Calculated properties

RPBE at r2SCAN's lattice run on 4H-silicon carbide, N at an interstitial site adjacent to a Si antisite on the C site, 4H structure, charge state +1, defect point group C1 finished: mean distance from N to 3 Si neighbours (for the defect's N) = 1.715 Å